First-principles data

SnCu$_2$Au$_2$ (space group I4mm), neutral vacant Cu site (9-fold site), periodic cell with 25 atoms
functional: PBEsol
density of states within about 0.4 eV of the Fermi level: 0.310 states/eV per atom

TiNi$_6$SiGe$_3$ (space group P-6m2)
functional: HSE06
density of states within about 0.4 eV of the Fermi level: 0.385 states/eV per atom
energy of mixing from Ni6TiGe4 and Ni6TiSi4 in the P-6m2 structure: -13.37 meV/atom

Sn$_2$Ni$_9$W (space group P4/mmm), Cd on the Sn site, 1 of 8 replaced
functional: HSE03
density of states within about 0.4 eV of the Fermi level: 0.556 states/eV per atom

Ni$_5$Si (space group Pmmn)
functional: HSE03
density of states within about 0.4 eV of the Fermi level: 0.323 states/eV per atom
spin polarisation near the Fermi level: -32.75 %
largest spin moment on one atom: 0.786 μB

Zr$_5$Hf$_2$C$_3$N$_4$ (space group Cm)
functional: PBEsol
density of states within about 0.4 eV of the Fermi level: 0.230 states/eV per atom

Ba2CaMg3 (space group P4/mmm)
functional: r2SCAN
density of states within about 0.4 eV of the Fermi level: 0.898 states/eV per atom

W2C (space group P-31m)
functional: WC
density of states within about 0.4 eV of the Fermi level: 0.556 states/eV per atom

Pd2Al (space group Pnma), Ga substituting for Pd (site 2 of 2), 1 in 16
functional: r2SCAN-L
density of states within about 0.4 eV of the Fermi level: 0.281 states/eV per atom

Zr2InAl (space group I-4m2)
functional: PBEsol
density of states within about 0.4 eV of the Fermi level: 0.639 states/eV per atom

Mn4FeRu3Ni4Ga4 (space group P-43m)
functional: HSE06
density of states within about 0.4 eV of the Fermi level: 0.204 states/eV per atom
spin polarisation near the Fermi level: 44.83 %
largest spin moment on one atom: 4.080 μB

KV3Sb5 (space group P6/mmm), In substituting for Sb (3-fold site), 1 in 15
functional: r2SCAN
density of states within about 0.4 eV of the Fermi level: 0.549 states/eV per atom

Zn$_3$PdSr$_4$ (space group Pmm2), neutral vacant Zn site (site 3 of 3), periodic cell with 32 atoms
functional: r2SCAN
density of states within about 0.4 eV of the Fermi level: 0.679 states/eV per atom

AlZn$_3$Cu$_4$Ca$_2$ (space group P-4m2), neutral Cu on the Zn site (5-fold site), periodic cell with 30 atoms
functional: HSE06
density of states within about 0.4 eV of the Fermi level: 0.352 states/eV per atom

CaY3Pt8 (space group P3m1), Ir substituting for Pt (site 2 of 4), 1 in 24
functional: HSE06
density of states within about 0.4 eV of the Fermi level: 0.465 states/eV per atom

Cu$_3$AsSe$_4$ (space group I-42m), Nb on the Cu site (site 2 of 2), 1 of 15 replaced
functional: r2SCAN+SOC
density of states within about 0.4 eV of the Fermi level: 0.366 states/eV per atom

Sn$_3$Pd$_2$PtY$_3$ (space group P31m), neutral Pt on the Pd site, periodic cell with 27 atoms
functional: r2SCAN
density of states within about 0.4 eV of the Fermi level: 0.346 states/eV per atom